Calculated properties

We ran DFT (LDA) on Cd₂ZnO₃ (Cc) and found that its volume is 14.1 Å³ per atom. We ran DFT-PBEsol on W₇Ir (Pm3̄) (remark: doubtful) and found that its density of states within about 0.2 eV of the Fermi level is 0.635 states/eV per atom. When ordered Zn₀.₂₅Cd₀.₇₅S (I4̄2m) is calculated with DFT-HSE06, the computed band gap is 2.35 eV. We ran DFT-PBEsol on CaRhCu4 (F-43m) and found that its volume is 13.8 Å³ per atom.